Simulation summary

Task: estimate the WC result for Cd2PbHg3S3Se3 (P31m) (remark: doubtful: it includes the strain energy of another functional's geometry).
Answer: enthalpy of mixing ΔH_mix from the P3m1 end members CdHgSSe and PbHgSSe -5.639 meV/atom